Computed values

Calculations on gaseous V(NH2)2⁺ (triplet, cation of: diamidovanadium) with PBE0-D3(BJ)//ωB97X-D3(BJ) (remark: the singlet is spin-contaminated, so the true gap is probably about twice this) yield a singlet–triplet splitting ΔE_ST (singlet minus triplet, no ZPE) of 0.51 eV. Calculations on HfO₂ (polar orthorhombic, No. 29) doped with In and Ta on 6.25% and 6.25% of the cation sites respectively (zero stress, single Hf₂₈In₂Ta₂O₆₄ SQS, lowest-energy unconstrained switching path found, 32 f.u. reversed) with r2SCAN+rVV10 yield a volume per cation at the transition state of 32.83 Å³ and a calculated band-gap energy (at the transition state) of 4.2 eV. Calculations on the transition state of the gas-phase abstraction MoH2Cp2 + NH2 → MoHCp2 + NH3 (reaction path with spin multiplicity 2) with ωB97X-D3(BJ) yield a breaking molybdenum–hydrogen bond distance of 1.69 Å, a Mayer bond order of the scissile molybdenum–hydrogen bond of 0.75, a N···H separation in the nascent bond of 1.93 Å and a forming-bond N-H Mayer BO of 0.16. With DFT (PBEsol), we obtain for Zn/Si co-substituted wurtzite Al₀.₆₇Sc₀.₃₃N with cation-site fractions of 4.17% Zn and 4.17% Si (σ = 0, single SQS configuration, Al₂₈Sc₁₆Si₂Zn₂N₄₈) a longitudinal acoustic velocity along c (open circuit) of 8.30 km s⁻¹.